DFT results

According to VASP (PBE, half hole), the H2N–Si(CH2)–NH–Si–H dimer on a surface strained by +1.5% has a core-level shift (CLS) of N 1s of 0.29 eV and a Si 2p core-level shift of the right atom of 0.97 eV.
According to DFT (PBE), a BaPt(111) slab [Pm-3m] has a surface energy per unit area of 0.51 J/m².